Crystal & Symmetry & Theory & Calculated electronic band gap [eV] \\
\hline
Hf$_3$S$_2$Se$_2$Te$_2$ & C2 & r2SCAN+D3(BJ) & 0.5 \\